Simulation summary

1. tetragonal SrSnSe2 (#123): MS0 (remark: doubtful: the cell and its end members may not have kept one structure) mixing energy relative to SnSe and SrSe in the Fm-3m structure 16.32 meV per atom